Computed values

Task: estimate the DFT (r2SCAN) result for Fe₂TaTi in P4/mmm, No. 123.
Answer: mean Bader charge (Ti) 1.27 e, mean Bader charge (Ta) 0.83 e and mean Bader charge (Fe) -1.05 e

Q: What does DFT (r2SCAN) give for In₃Ir₂Zr₃ in P6̄2m, No. 189?
A: The formation energy is -0.73 eV per atom.